{"compound": "PtPdSi2", "space_group": "Pmc21", "system": "(010) surface, 6.0 Å film", "method": "SevenNet-0 (machine-learned potential)", "surface energy [J/m²]": 1.34}
{"compound": "HfO2", "space_group": "P42/nmc", "system": "(100) surface, 7.1 Å film", "method": "DFT-PBEsol", "surface energy [J/m²]": 1.20}
{"compound": "In2 O3(0001) slab", "space_group": "P3121", "system": "d_slab = 4.9 Å", "method": "MACE-MPA-0 (machine-learned potential)", "surface energy [J/m²]": 1.17}
{"compound": "KBiS2", "space_group": "R-3m", "system": "(11-20) surface, 10.2 Å film", "method": "PET-MAD-S 1.6+D3(BJ) (machine-learned potential)", "surface energy [J/m²]": 0.63}
{"compound": "ordered In0.4Ga0.6Sb(100) slab", "space_group": "Imm2", "system": "d_slab = 4.4 Å", "method": "DFT-PBEsol", "surface energy [J/m²]": 0.43}
{"compound": "Ge1 Ti1 Y1(100) slab", "space_group": "P4/nmm", "system": "d_slab = 10.0 Å", "method": "DFT-PBEsol", "surface energy [J/m²]": 1.73}
{"compound": "Ge2 Ni1 Pd1(100) slab", "space_group": "Pmn21", "system": "d_slab = 3.5 Å", "method": "DFT-r2SCAN", "surface energy [J/m²]": 1.15}
{"compound": "As2 Ni1(110) slab", "space_group": "Fm-3m", "system": "d_slab = 8.3 Å", "method": "PET-OMat-S (machine-learned potential)", "surface energy [J/m²]": 0.53}
{"compound": "Hf1 O4 Sn1(010) slab", "space_group": "Cmmm", "system": "d_slab = 3.4 Å", "method": "DFT-PBE", "remark": "doubtful: it includes the strain energy of another functional's geometry", "surface energy [J/m²]": 1.98}
{"compound": "Li2GeO3", "space_group": "Cmc21", "system": "(100) surface, 4.8 Å film", "method": "MACE-MPA-0 (machine-learned potential)", "surface energy [J/m²]": 0.61}
{"compound": "Mo1 W2(001) slab", "space_group": "Fmmm", "system": "d_slab = 6.7 Å", "method": "DFT-PBE", "surface energy [J/m²]": 3.29}
{"compound": "Au2 Ge2 Mg1 Ti1(11-20) slab", "space_group": "R3m", "system": "d_slab = 8.6 Å", "method": "PET-OMAD-S (machine-learned potential)", "surface energy [J/m²]": 1.25}